DFT results

Within revPBE, rhombohedral AgGaO2 in R3m is found to have a theoretical smallest direct gap of 1.019 eV. When AgGaO2 (β, Pna21) is measured, the band gap is 2.1 eV.

zinc-blende BAs was studied in GW (G₀W₀@PBE), where its theoretical smallest direct gap equals 4.117 eV. As measured, BAs (F-43m) has a smallest direct gap of 4.12 eV (298 K, ellipsometry).

Within PBE+D3, rhombohedral NaAgBrI in R3m is found to have a theoretical smallest direct gap of 1.986 eV.

Within HSEsol, tetragonal NaZnP in P4/nmm is found to have a theoretical smallest direct gap of 1.746 eV.